{"formula": "anatase TiO2", "sg": "I41/amd", "case": "+0.5% uniaxial strain along [110]", "xc": "r2SCAN", "theoretical minimum direct energy gap [eV]": 2.857, "lab value": "unstrained TiO2 (anatase, I41/amd): smallest direct gap 3.5 eV"}